DFT results

We ran r²SCAN on diffusion of Y along the (10-12)[1-210] symmetric tilt GB in hcp Ru (remark: this method missed its lab check) and found that its Y–V pair migration energy along [1-210] (Ru sites) is 2.61 eV and its Y–V pair migration energy along [10-1-1] (Ru sites) is 3.92 eV.